Compound & Space group & System & Theory & Remark & Result \\
\hline
Fe$_2$VO$_4$ & Imma, #74 & element: V & PBEsol+U+V & - & mean U by linear response 6.00 eV; mean V to the ligands by linear response 1.06 eV; d share of the valence-band top by PBEsol+U+V 35 % \\
CsCoO$_2$ & C2/c, #15 & - & r²SCAN+U & - & volume 20.4 Å³ per atom \\
Cs$_4$CuO$_3$ & Cmcm, #63 & - & DFT-r2SCAN & the magnetic order is undecided & largest atomic moment 0.44 μB; magnetisation 0.03 T; size of the spin polarisation at Fermi level 32 %; lead of parallel spins over the best other order 0.0 meV per magnetic atom \\
PbBi2TeS3 & R-3m & - & DFT-HSE06 & - & theoretical band gap 0.00 eV \\